Calculated properties

Crystal, Symmetry, Case, Method, Remark, Debye temperature from elastic wave velocities [K], experiment
zinc cobalt oxide ZnCoO2, Pmmm, -, PET-OMat-S (machine-learned potential), doubtful, 481.9, -
Pd5Al3 intermetallic, Cmmm, -, PET-OMat-S (machine-learned potential), -, 367.1, -
Ti2TaW6 intermetallic, C2/m, -, PBEsol, -, 315.6, -
B3AlSb4, Amm2, -, PET-OMat-S (machine-learned potential), -, 355.6, -
MgY2Ag intermetallic, P4mm, -, PET-OMat-S (machine-learned potential), -, 229.7, -
B1 PbTe, -, -, LDA, -, 193.2, "Debye temperature 125 K (cubic, single crystal)"
La3Au2Si4, C2/m, -, PBEsol, -, 324.2, -
CaLa2SiO6, R-3, -, r²SCAN, -, 469.2, -
vanadium boride VB4, Immm, -, PBEsol, -, 1282, -
CaPdAu intermetallic, Imma, -, PBEsol, -, 260.7, -
Rb2PdF3Cl, Amm2, on the lattice of K2PdF3Cl, PBEsol, -, 226.3, -
Ga6AlAsSb6, Imm2, -, PET-OMAD-S (machine-learned potential), -, 249.8, -
CaB4O7, Cmcm, -, r²SCAN, -, 975.4, -
In5GaP4Sb2, Pm, -, PET-OMAD-S (machine-learned potential), -, 246.5, -
W2Ru5Al, Amm2, on the lattice of W2Ru5Co, r²SCAN, -, 392.6, -
Be2STe, I-42d, -, r²SCAN, -, 458.0, -
Cu3TeS3F, R3m, -, r²SCAN, -, 258.3, -
NbAu3 intermetallic, Pmmn, -, r²SCAN, -, 247.8, -
Rh4NiPtAl6, C2/m, -, HSE06, -, 469.2, -
palladium antimonide Pd2Sb, Cmc21, -, r²SCAN, -, 255.3, -
TaV2Ni6Cd3 intermetallic, Cmmm, -, PBEsol, -, 337.5, -
barium hafnium tantalum oxide BaHfTa2O8, P-3m1, -, r²SCAN, -, 257.8, -
cesium magnesium iridium chloride CsMgIrCl6, P312, -, PBEsol, -, 168.4, -
Pd5Bi intermetallic, Cmme, -, PBEsol, -, 239.9, -
iron arsenide Fe3As, P63/mmc, -, MACE-MPA-0 (machine-learned potential), -, 239.5, -
vanadium titanium arsenide VTiAs2, Pmc21, -, r²SCAN, -, 443.9, -
TaZnAl2 intermetallic, I4/mmm, -, PBEsol, -, 443.9, -
MgCdSTe, R3m, -, PBEsol, -, 203.3, -
Nb2Co2GaBi, I-42d, -, PBEsol, -, 376.6, -
strontium magnesium lead nitride SrMg3PbN4, P-1, P1 order with 27% unlike pairs, PET-MAD-S 1.6+D3(BJ) (machine-learned potential), -, 425.1, -
V2RhPt intermetallic, P4/mmm, -, PBEsol, -, 457.3, -
Mg4AuCu2Al intermetallic, C2/m, -, PBEsol, -, 271.5, -